Computed values

Within DFT-HSE06, Hf₅Os₄Co intermetallic (P4/mmm) ((001) in-plane biaxial strain of -1.5%) (remark: doubtful) is found to have a density of electronic states g(E) within roughly 0.2 eV on either side of the Fermi level of 0.214 states/eV per atom.
Within PBEsol+D3, ordered In₀.₅Al₀.₅Sb₀.₂₅As₀.₇₅ (Cmmm) is found to have a density of electronic states g(E) within roughly 0.2 eV on either side of the Fermi level of 0.483 states/eV per atom.